Calculated properties

1. LuCoGaO4 (Cm), at 6 GPa: HSE06 hybrid DFT highest spin magnetic moment among all atomic sites 2.598 μB
2. AgGaTe2 (I-42d), at 0.5 GPa: CAM-B3LYP calculated direct band gap 3.493 eV; vs experimental value: AgGaTe2 (chalcopyrite, I-42d) at ambient pressure: band gap = 1.31 eV (300 K, direct)
3. CSe2 (#64): HSE06 hybrid DFT calculated direct band gap 2.814 eV
4. beta-Y2Si2O7 (C2/m): r2SCAN meta-GGA incompressibility 149 GPa; vs experimental value: Y2Si2O7 (γ, P21/c): bulk modulus = 112 GPa (ceramic)
5. RbNaRuF6 (#149): r2SCAN meta-GGA (remark: without LO-TO splitting) maximum zone-center phonon frequency (no LO-TO splitting) 592 cm-1
6. Hf4Mn (#87): r2SCAN meta-GGA incompressibility 119 GPa
7. Sr3LaRuZnO8 (#38), +1.6% biaxial strain in the (100) plane: MACE-MPA-0+D3(BJ) (machine-learned potential) volume per atom 14.2 Å^3/atom
8. SrZnO2 (R-3m), +1% biaxial strain in the (10-10) plane: vdW-DF2 average electron effective mass 0.48 m_e
9. MnN (#139), -1% biaxial strain in the (100) plane: DFT (PBEsol) net magnetic moment μ 0.00 μ_B/atom
10. Hf4ZrS6Se4 (#156): r2SCAN+D3(BJ) hole effective mass (harmonic mean over directions) 0.343 m_e
11. Pd5AuSn3 (#193): HSE06 hybrid DFT calculated bandgap energy 0.00 eV
12. CoRh4Ni2Cu (#99): HSE06 hybrid DFT net magnetic moment μ 1.03 μ_B/atom